DFT results

crystal & space group & theory & result \\
\hline
Li3PaV2Te6 & C2/m & r2SCAN+rVV10 & electron DOS effective mass 32 m_0; effective conduction band density of states (300 K) 4.5e+21 cm⁻³; separation between the lowest conduction band and the next one of the same spin 0.06 eV; effective mass of holes 6.0 m_0; m*_DOS,h 7.7 m_0; effective density of states for holes at T = 300 K 5.4e+20 cm⁻³ \\
Tl2TaBr2Cl4 & C2/m & r2SCAN+rVV10 & electron DOS effective mass 1.8 m_0; effective conduction band density of states (300 K) 6e+19 cm⁻³; separation between the lowest conduction band and the next one of the same spin 0.02 eV; effective mass of holes 4.4 m_0; m*_DOS,h 3.0 m_0; effective density of states for holes at T = 300 K 1.3e+20 cm⁻³ \\
C14H8Cl4N2OS & P-1 & r2SCAN+rVV10 & electron DOS effective mass 8.1 m_0; effective conduction band density of states (300 K) 5.8e+20 cm⁻³; ΔE to next CB 0.00 eV; effective mass of holes 39 m_0; m*_DOS,h 13 m_0; effective density of states for holes at T = 300 K 1.2e+21 cm⁻³ \\
KBaYB6O12 & R3 & DFT (r2SCAN) & electron DOS effective mass 0.58 m_0; effective conduction band density of states (300 K) 1.1e+19 cm⁻³; ΔE to next CB 0.96 eV; effective mass of holes 9.5 m_0; m*_DOS,h 16 m_0; effective density of states for holes at T = 300 K 1.6e+21 cm⁻³ \\
Sr6Se5S & C2/m & r2SCAN+rVV10 & electron DOS effective mass 0.98 m_0; effective conduction band density of states (300 K) 2.4e+19 cm⁻³; ΔE to next CB 0.58 eV; effective mass of holes 0.84 m_0; m*_DOS,h 1.7 m_0; effective density of states for holes at T = 300 K 5.5e+19 cm⁻³ \\
Ba2FeRuO6 & Fm-3m & r2SCAN+U & electron DOS effective mass 7.6 m_0; effective conduction band density of states (300 K) 5.3e+20 cm⁻³; separation between the lowest conduction band and the next one of the same spin 0.03 eV; effective mass of holes 3.5 m_0; m*_DOS,h 8.2 m_0; effective density of states for holes at T = 300 K 5.9e+20 cm⁻³ \\
SrMnOS & Cmc21 & DFT (r2SCAN) & electron DOS effective mass 1.3 m_0; effective conduction band density of states (300 K) 3.8e+19 cm⁻³; separation between the lowest conduction band and the next one of the same spin 0.05 eV; effective mass of holes 5.6 m_0; m*_DOS,h 10 m_0; effective density of states for holes at T = 300 K 8.4e+20 cm⁻³ \\
α-potassium yttrium tungstate & - & DFT (r2SCAN) & electron DOS effective mass 6.4 m_0; effective conduction band density of states (300 K) 4.1e+20 cm⁻³; ΔE to next CB 0.14 eV; effective mass of holes 5.5 m_0; m*_DOS,h 9.9 m_0; effective density of states for holes at T = 300 K 7.8e+20 cm⁻³ \\
Yb2(SeO4)3 & P21/c & DFT (r2SCAN) & electron DOS effective mass 17 m_0; effective conduction band density of states (300 K) 1.8e+21 cm⁻³; separation between the lowest conduction band and the next one of the same spin 0.00 eV; opposite-spin CB edge relative to the overall CB minimum 3.48 eV; m*_DOS,h 16 m_0; effective density of states for holes at T = 300 K 1.7e+21 cm⁻³ \\
AuIr(SO4)2 & C2/m & DFT (r2SCAN) & electron DOS effective mass 4.0 m_0; effective conduction band density of states (300 K) 2e+20 cm⁻³; ΔE to next CB 0.65 eV; effective mass of holes 2.2 m_0; m*_DOS,h 4.7 m_0; effective density of states for holes at T = 300 K 2.5e+20 cm⁻³ \\
AgPd2O3 & P-3m1 & DFT (r2SCAN) & electron DOS effective mass 1.9 m_0; effective conduction band density of states (300 K) 6.4e+19 cm⁻³; ΔE to next CB 0.54 eV; effective mass of holes 1.6 m_0; m*_DOS,h 4.5 m_0; effective density of states for holes at T = 300 K 2.4e+20 cm⁻³ \\
Rb2Na2IrO4 & P21/c & DFT (r2SCAN) & electron DOS effective mass 20 m_0; effective conduction band density of states (300 K) 2.2e+21 cm⁻³; separation between the lowest conduction band and the next one of the same spin 0.00 eV; m*_DOS,h 19 m_0; effective density of states for holes at T = 300 K 2e+21 cm⁻³; E(VB) − E(VB−1) in the spin channel of the valence-band maximum 0.00 eV \\
V4O7F5 & P1 & r2SCAN+U & electron DOS effective mass 7.5 m_0; effective conduction band density of states (300 K) 5.1e+20 cm⁻³; separation between the lowest conduction band and the next one of the same spin 0.03 eV; effective mass of holes 37 m_0; m*_DOS,h 20 m_0; effective density of states for holes at T = 300 K 2.2e+21 cm⁻³ \\
antifluorite sodium oxide & - & DFT (r2SCAN) & electron DOS effective mass 0.37 m_0; effective conduction band density of states (300 K) 5.6e+18 cm⁻³; effective mass of holes 6.8 m_0; m*_DOS,h 38 m_0; effective density of states for holes at T = 300 K 6e+21 cm⁻³; energy separation between the two highest valence bands 0.00 eV \\
Ni(VO)2(PO4)2·4H2O & I4/m & r2SCAN+U & electron DOS effective mass 6.5 m_0; effective conduction band density of states (300 K) 4.1e+20 cm⁻³; separation between the lowest conduction band and the next one of the same spin 0.00 eV; opposite-spin CB edge relative to the overall CB minimum 0.74 eV; effective mass of holes 9.1 m_0; m*_DOS,h 5.3 m_0 \\
KRuHCl6 & P-1 & r2SCAN+rVV10 & electron DOS effective mass 6.3 m_0; effective conduction band density of states (300 K) 4e+20 cm⁻³; separation between the lowest conduction band and the next one of the same spin 0.17 eV; effective mass of holes 10 m_0; m*_DOS,h 12 m_0; effective density of states for holes at T = 300 K 1.1e+21 cm⁻³ \\
BaAs2Te2Se6 & P-1 & r2SCAN+rVV10 & electron DOS effective mass 1.0 m_0; effective conduction band density of states (300 K) 2.6e+19 cm⁻³; ΔE to next CB 0.45 eV; effective mass of holes 0.58 m_0; m*_DOS,h 1.4 m_0; effective density of states for holes at T = 300 K 4e+19 cm⁻³ \\
Mn3TiO6 & P1 & r2SCAN+U & electron DOS effective mass 2.8 m_0; effective conduction band density of states (300 K) 1.2e+20 cm⁻³; separation between the lowest conduction band and the next one of the same spin 0.21 eV; opposite-spin CB edge relative to the overall CB minimum 1.62 eV; effective mass of holes 4.0 m_0; m*_DOS,h 3.6 m_0 \\
CaScAlSiO6 & P21/c & DFT (r2SCAN) & electron DOS effective mass 8.7 m_0; effective conduction band density of states (300 K) 6.4e+20 cm⁻³; ΔE to next CB 0.00 eV; effective mass of holes 6.1 m_0; m*_DOS,h 6.3 m_0; effective density of states for holes at T = 300 K 4e+20 cm⁻³ \\
Na2MgHfTe4 & P2/m & r2SCAN+rVV10 & electron DOS effective mass 1.4 m_0; effective conduction band density of states (300 K) 4.3e+19 cm⁻³; ΔE to next CB 1.08 eV; effective mass of holes 0.48 m_0; m*_DOS,h 1.1 m_0; effective density of states for holes at T = 300 K 2.9e+19 cm⁻³ \\
MnTh2Se5 & C2/c & r2SCAN+rVV10 & electron DOS effective mass 3.7 m_0; effective conduction band density of states (300 K) 1.8e+20 cm⁻³; separation between the lowest conduction band and the next one of the same spin 0.14 eV; effective mass of holes 0.75 m_0; m*_DOS,h 1.1 m_0; effective density of states for holes at T = 300 K 2.7e+19 cm⁻³ \\
Mg3Si2As4 & C2/c & DFT (r2SCAN) & electron DOS effective mass 0.41 m_0; effective conduction band density of states (300 K) 6.7e+18 cm⁻³; ΔE to next CB 0.30 eV; effective mass of holes 0.63 m_0; m*_DOS,h 2.3 m_0; effective density of states for holes at T = 300 K 8.5e+19 cm⁻³ \\
Sr3GaP3 & Cmce & r2SCAN+rVV10 & electron DOS effective mass 0.55 m_0; effective conduction band density of states (300 K) 1e+19 cm⁻³; ΔE to next CB 0.41 eV; effective mass of holes 0.80 m_0; m*_DOS,h 0.94 m_0; effective density of states for holes at T = 300 K 2.3e+19 cm⁻³ \\
CsLiCeSe3 & P21/m & r2SCAN+rVV10 & electron DOS effective mass 26 m_0; effective conduction band density of states (300 K) 3.3e+21 cm⁻³; ΔE to next CB 0.00 eV; effective mass of holes 5.1 m_0; m*_DOS,h 5.7 m_0; effective density of states for holes at T = 300 K 3.5e+20 cm⁻³ \\